Computed values

[PBE0-D3(BJ)//ωB97X-D3(BJ)] the gas-phase dissociative ionization e⁻ + BH2(SiMe3) → BH2 + SiMe3⁺ + 2 e⁻ (remark: not checked against measurements): thermochemical threshold energy at 0 K = 9.82 eV
[r²SCAN+rVV10] bare InP(110), reaction Zn(CH3)2(g) → ZnCH3* + CH3* (dissociative adsorption; ZnCH3 goes to the P atom and CH3 to the In atom) at two bonded surface atoms (bare In and bare P), lateral cell area of 1.47 nm²: length of the new Zn-P bond in the product = 2.23 Å, length of the new C-In bond in the product = 2.17 Å